According to HSEsol, orthorhombic CaVO3 in Pnma has a calculated bandgap energy of 0.00 eV. According to evGW0@r²SCAN, C8H7NO2 in P21 (at 0.5 GPa) has a calculated bandgap energy of 4.85 eV. According to HSE06+D3, monoclinic PNO2F6 in C2/m (P = 0.5 GPa) has a calculated bandgap energy of 5.79 eV. At the HSE06 level, rhombohedral SnPb12Si in R3m shows a calculated bandgap energy of 0.00 eV. At the HISS level, Ta2FeCu in P4/mmm (on the lattice of Hf2FeCu) shows a calculated bandgap energy of 0.00 eV. According to HSEsol, MoVS2Se2 in P-6m2 has a calculated bandgap energy of 0.00 eV. At the PBEsol+D3 level, a free-standing 2D crystal of SnGeSe4 shows a calculated bandgap energy of 0.31 eV. According to HSE06, orthorhombic BTe in Fmm2 (shear strain of +1.12% between the [010] and [100] directions) has a calculated bandgap energy of 1.99 eV.